## In2SiF6 (Fmmm), (013) surface, ending in In over F, F and SiF2, from the bulk band edges
hybrid DFT (HSE06) results
ionization energy: 5.80 eV

## Ba$_{3}$GdInS$_{6}$ (11$\bar{2}$0) (#167), 2 Ba termination above 2 S, from the bulk band edges
r2SCAN+rVV10 results
ionization energy: 4.33 eV

## Al(IO3)3 (P63), (11-20) surface, ending in O over IO, half a plane of O, O, 2 I, half a plane of O, O, O and O, from the bulk band edges
DFT (r2SCAN) results
ionization energy: 8.52 eV

## Ba3Ga3N5 (C2/c), (100) surface, ending in Ba over Ba and 2 N, from the bulk band edges
DFT (r2SCAN) results
ionization energy: 2.08 eV